Simulation summary

Crystal	Space group	Case	Theory	Result	measured
BMg	P63/mmc	-	r²SCAN	density 2.31 g/cc; energy above the lowest-energy combination of other phases 11 meV atom⁻¹; energy of cohesion 4.08 eV/atom; Fermi-level density of states 0.23 per eV per atom	-
LuCo4B	P6/mmm	no spin	r²SCAN	density 10.14 g/cc; energy of cohesion 5.01 eV/atom; Fermi-level density of states 1.062 per eV per atom	-
orthorhombic CrEuO3	-	-	r²SCAN+U	density 7.47 g/cc; energy above the lowest-energy combination of other phases -80 meV atom⁻¹	density 7.604 g/cm³ (perovskite, from unit-cell volume)
α-sodium aluminum dioxide	-	-	GGA-PBE	density 3.49 g/cc; energy above the lowest-energy combination of other phases 63 meV atom⁻¹; energy of cohesion 5.19 eV/atom	density 3.61 g/cm³ (α-NaFeO2 type, high-pressure form, synthesised at 110 kbar and 900 C)
RhPd7	Fm-3m	-	GGA-PBE	density 11.61 g/cc; energy above the lowest-energy combination of other phases 36 meV atom⁻¹; energy of cohesion 3.93 eV/atom; Fermi-level density of states 2.17 per eV per atom	-
F8SnZr	Cmmm	-	r²SCAN+rVV10	density 4.67 g/cc; energy above the lowest-energy combination of other phases 66 meV atom⁻¹; energy of cohesion 4.97 eV/atom	-
BiI4Li5	C2/m	-	r²SCAN+D4	density 4.62 g/cc; energy above the lowest-energy combination of other phases 59 meV atom⁻¹	-
MnCr2O6	P21/c	-	r²SCAN+U	density 5.00 g/cc; energy above the lowest-energy combination of other phases 9 meV atom⁻¹; Fermi-level density of states 0.14 per eV per atom	-
O2PbSr	Fdd2	-	rev-vdW-DF2	density 7.62 g/cc; energy above the lowest-energy combination of other phases 27 meV atom⁻¹	-
AuPdSn8	C222	-	r²SCAN	density 8.39 g/cc; energy above the lowest-energy combination of other phases 69 meV atom⁻¹; energy of cohesion 3.42 eV/atom; Fermi-level density of states 0.36 per eV per atom	-
dithorium oxide phosphate (Th2O(PO4)2)	Cmce	-	r²SCAN+rVV10	density 5.18 g/cc; energy above the lowest-energy combination of other phases 27 meV atom⁻¹; energy of cohesion 6.79 eV/atom	-
SnF2	I4mm	-	optB86b-vdW	density 5.17 g/cc	SnF2 (C2/c): density 4.85 g/cm³ (293 K)
LuMg2TaN4	P4122	-	r²SCAN	density 8.56 g/cc; energy above the lowest-energy combination of other phases 28 meV atom⁻¹; energy of cohesion 5.84 eV/atom	-
lithium chromate(V) (Li3CrO4)	Pmn21	-	r²SCAN+U	density 2.73 g/cc; energy above the lowest-energy combination of other phases -39 meV atom⁻¹	-
calcium lanthanum sulphide (CaLa2S4)	Cmc21	-	r²SCAN	density 4.01 g/cc; energy of cohesion 5.57 eV/atom	CaLa2S4 (I-43d): density 4.524 g/cm³
Li3Sn	R-3m	-	r²SCAN	density 3.23 g/cc; energy above the lowest-energy combination of other phases 56 meV atom⁻¹; energy of cohesion 2.37 eV/atom; Fermi-level density of states 0.27 per eV per atom	-
AlLuPt2	Fm-3m	-	GGA-PBE	density 14.00 g/cc; energy above the lowest-energy combination of other phases 118 meV atom⁻¹; energy of cohesion 5.70 eV/atom; Fermi-level density of states 0.45 per eV per atom	-
FeMnSe2	Cm	-	r²SCAN+rVV10	density 4.79 g/cc; energy above the lowest-energy combination of other phases 94 meV atom⁻¹; energy of cohesion 4.01 eV/atom	-
Chinese purple (BaCuSi2O6)	P4/mmm	-	r²SCAN	density 4.13 g/cc; energy above the lowest-energy combination of other phases 23 meV atom⁻¹; energy of cohesion 5.90 eV/atom	-
Bi2Ca2Cl5Te	P-3m1	-	r²SCAN+rVV10	density 4.41 g/cc; energy above the lowest-energy combination of other phases 37 meV atom⁻¹; energy of cohesion 3.72 eV/atom	-
FePCl8	F-43m	-	GGA-PBE	density 1.70 g/cc; energy above the lowest-energy combination of other phases 28 meV atom⁻¹; energy of cohesion 2.72 eV/atom	-
BiKZn	P63/mmc	-	r²SCAN	density 5.16 g/cc; energy above the lowest-energy combination of other phases -38 meV atom⁻¹; Fermi-level density of states 0.018 per eV per atom	-
Na2S3Si	Cc	-	r²SCAN+rVV10	density 2.03 g/cc; energy above the lowest-energy combination of other phases 69 meV atom⁻¹; energy of cohesion 3.84 eV/atom	-
CdGaAlTe4	C2221	-	r²SCAN+rVV10	density 5.18 g/cc; energy above the lowest-energy combination of other phases 50 meV atom⁻¹; energy of cohesion 3.04 eV/atom	-